Simulation summary

| Crystal | Case | Functional | Remark | Result |
|---|---|---|---|---|
| a free-standing (010) film of 6 cation layers cut from monoclinic (P21/c) HfO2 | with 2 × (O replaced by 2 F) on each face per 26 Å² cell | HSE06 on r2SCAN+rVV10 geometries | not checked against measurements; the k-mesh can miss a band edge | mean IE of the two faces 10.02 eV; depth of the conduction band minimum below the vacuum level, averaged over both faces 4.17 eV; computed bandgap (counting any surface states) 5.85 eV |
| unsupported (110) nanosheet comprising 6 cationic layers of t-Hf0.5Zr0.5O2 (P42/nmc) | indexed on a 3.6 × 3.6 × 5.2 Å cell, Hf and Zr in alternate planes, 1×2 cell, bare, held to its symmetry | one-shot HSE06 on r2SCAN+rVV10 orbitals and geometries | not checked against measurements; keeps its phase only while its symmetry is held; the k-mesh can miss a band edge | mean IE of the two faces 8.84 eV; depth of the conduction band minimum below the vacuum level, averaged over both faces 3.49 eV; computed bandgap (counting any surface states) 5.35 eV |
| unsupported 7-cation-layer (010) slab cleaved from ferroelectric o-ZrO2 (Pca21) | polar axis: c, adsorbates: none | r2SCAN+rVV10 | not checked against measurements; the k-mesh can miss a band edge | IP (surface with the higher vacuum level) 7.35 eV; ionization energy (IE) on the side with the lower vacuum energy 7.22 eV; higher-vacuum-level-side electron affinity 3.53 eV; electron affinity of the surface with the lower vacuum level 3.40 eV; computed bandgap (counting any surface states) 3.82 eV |